Computed values

Q: What does OFR2 give for Ca at the Sr position in SrZrPI (R3m, #160) (1 out of 7) (remark: doubtful: the average over energy may be far from the value at the Fermi level itself, and can even change the other way)?
A: The density of states within about 0.4 eV of the Fermi level is 0.615 states/eV per atom.